Computed values

r2SCAN+rVV10 gives Cr(CO)6 adsorbed on the clean Co(0001) surface (coverage 1.19 × 10¹⁴ cm⁻², molecular state) a d_min(Cr_ads-Co_surf) of 2.54 angstrom, a d_min(C_ads-Co_surf) of 1.87 angstrom, a d_min(O_ads-Co_surf) of 2.10 angstrom, a largest Δd(Cr-C) on adsorption of 0.283 angstrom and a largest Δd(C-O) on adsorption of 0.087 angstrom.